Calculated properties

VCl3···HCl complex in the exit channel of the gas-phase abstraction reaction between VCl4 and atomic hydrogen, spin triplet
functional: ωB97X-D3(BJ)
distance between the V and Cl atoms whose bond is broken in the reaction: 2.47 Å
V-Cl MBO (bond broken on reaction): 0.43
H-Cl bond distance (bond that forms during the reaction): 1.29 Å
H-Cl MBO (bond formed on reaction): 0.93

reactant adduct in the vapor-phase ligand-exchange step VCl4 + Al(CH3)3 → V(CH3)Cl3 + Al(CH3)2Cl, doublet state
functional: ωB97X-D3(BJ)
distance between the V and Cl atoms whose bond is broken in the reaction: 2.16 Å
V-Cl MBO (bond broken on reaction): 1.04
distance between the Al and C atoms whose bond is broken in the reaction: 1.97 Å
Al-C MBO (bond broken on reaction): 1.03
V-C bond distance (bond that forms during the reaction): 3.64 Å
V-C MBO (bond formed on reaction): 0.03

gaseous VCl3I
functional: PBE0-D3(BJ)
V-Cl bond length (central atom to ligand): 2.126 Å
V-I bond length (central atom to ligand): 2.487 Å
intrinsic atomic orbital charge on the central V: 1.08 e
Bader charge of the central V atom: 1.77 e

gaseous VCl4, name: vanadium tetrachloride
functional: ωB97X-D3(BJ)
V(center)–Cl(ligand) distance: 2.118 Å
minimum bond angle θ(Cl–V–Cl): 107 °
largest Cl–V–Cl bond angle: 111 °

gas-phase ligand-exchange TS for VOCl3 + Zn(C2H5)2 → VO(C2H5)Cl2 + Zn(C2H5)Cl, reaction path with spin multiplicity 1
functional: ωB97X-D3(BJ)
length of the breaking V–Cl bond: 2.19 Å
Mayer bond order of the scissile vanadium–chlorine bond: 1.01
length of the breaking Zn–C bond: 1.99 Å
Mayer bond order of the scissile zinc–carbon bond: 0.81
length of the forming V–C bond: 2.90 Å
Mayer bond order of the incipient V···C bond: 0.22

product-side complex on the gas-phase ligand-exchange pathway from VOCl3 + AlH3 to VH(O)Cl2 + AlH2Cl, total electron spin 0
functional: ωB97X-D3(BJ)
distance between the V and Cl atoms whose bond is broken in the reaction: 4.03 Å
V-Cl MBO (bond broken on reaction): 0.00
distance between the Al and H atoms whose bond is broken in the reaction: 2.85 Å
Al-H MBO (bond broken on reaction): 0.02
V-H bond distance (bond that forms during the reaction): 1.57 Å
V-H MBO (bond formed on reaction): 0.88

gas-phase ligand-exchange TS for VOCl3 + Si2H6 → VH(O)Cl2 + SiH3SiH2Cl, reaction path with spin multiplicity 1
functional: ωB97X-D3(BJ)
length of the breaking V–Cl bond: 2.35 Å
Mayer bond order of the scissile vanadium–chlorine bond: 0.69
length of the breaking Si–H bond: 1.70 Å
Mayer bond order of the scissile silicon–hydrogen bond: 0.37
length of the forming V–H bond: 1.67 Å
Mayer bond order of the incipient V···H bond: 0.55